First-principles data

## MgBr₂(0001)/Se(101̄0)
r²SCAN+rVV10 with HSE06 band edges results
valence band offset of MgBr₂ with respect to Se: -2.49 eV
conduction band offset of MgBr₂ with respect to Se: 1.39 eV